DFT results

ZnEt2 adsorbed on fluorinated wurtzite ZnO(0001), with 5.6 bridging F per nm², 0.92 intact molecules per nm²
functional: r2SCAN+rVV10
remark: the slab has an unscreened polarization field; a bond of the surface opens
shortest bond length between adsorbate Zn and surface Zn: 2.52 Å
shortest C(adsorbate)-Zn(surface) bond length: 2.25 Å
shortest Zn(adsorbate)-F(surface) bond length: 1.96 Å
maximum change in Zn–C bond length upon adsorption: 0.127 Å
maximum change in C–H bond length upon adsorption: 0.014 Å